DFT results

## LuLiAs [P4/nmm]
GGA-PBE results
calculated electronic band gap: 0.0 eV

## Tl$_{7}$Cs$_{2}$I$_{9}$ [Fmm2]
GGA-PBE results
D$_{calc}$: 3.52 g cm⁻³
E$_{hull}$ (compound itself excluded from the hull): 55 meV atom⁻¹
cohesion energy: 2.34 eV atom⁻¹

## PdICl [Pc]
r2SCAN+rVV10 results
calculated difference between the minimum direct gap and the fundamental band gap of the freestanding monolayer: 0.29 eV
monolayer ionization potential: 5.96 eV
vacuum level difference across the freestanding monolayer: 1.33 eV
calculated bandgap difference ΔE$_{g}$ (isolated layer minus bulk crystal): 0.21 eV
2D magnetization M$_{2D}$ of a freestanding layer: 0 μB per nm²

## K$_{2}$TiB$_{2}$O$_{6}$ [R-3m]
r²SCAN results
G: 44 GPa
Young's modulus E: 112 GPa

## barium pentafluoroaluminate [P2$_{1}$]
r²SCAN results
G: 19 GPa
Young's modulus E: 51 GPa

## Hf5Al3N [P63/mcm]
r²SCAN results
net magnetization: 0.0 μB per atom

## IrF$_{9}$ [R-3]
GGA-PBE results
D$_{calc}$: 2.03 g cm⁻³
E$_{hull}$ (compound itself excluded from the hull): 281 meV atom⁻¹
cohesion energy: 2.55 eV atom⁻¹

## HgNa$_{4}$As$_{2}$ [R-3m]
r²SCAN results
net magnetization: 0.0 μB per atom

## BiCrO3 [Pnma]
r2SCAN+U results
D$_{calc}$: 8.80 g cm⁻³
measured: BiCrO3 (perovskite, C2/c): density 8.715 g/cm³ (from unit-cell volume)

## Al$_{4}$MnKCsO$_{9}$ [Cmcm]
r2SCAN+U results
formation energy from the elements: -2.8 eV atom⁻¹

## La$_{2}$NS [P6$_{3}$/mmc]
r2SCAN+rVV10 results
net magnetization: 0.0 μB per atom

## rock-salt cesium bromide
GGA-PBE results
atomic volume: 50 Å³ per atom